Simulation summary

Task: estimate the one-shot HSE06 on r2SCAN+rVV10 orbitals and geometries result for a Pbcn ZrO2 (010) slab in vacuum (6 cation layers) (hkl relative to a 5.0 Å × 5.6 Å × 5.2 Å cell, unpassivated) (remark: not checked against measurements; the Pbcn crystal isn't quite a minimum; it may have no barrier to the lower form; only metastable; the k-mesh can miss a band edge).
Answer: electron affinity (from the bulk band edge, mean of both faces) -0.42 eV

Q: What does r2SCAN+rVV10 give for a polar o-phase (Pca21) Hf0.5Zr0.5O2 (101) film with 8 layers of metal ions and vacuum on both sides (polar axis along c, alternating Hf and Zr planes, 3 H2O adsorbed on each surface and 1 H⁺ transferred from the positive to the negative surface per 37 Å² cell) (remark: not checked against measurements; sensitive to the arrangement of H; the k-mesh can miss a band edge)?
A: The electron affinity (from the bulk band edge, polarization's negative face) is 1.01 eV.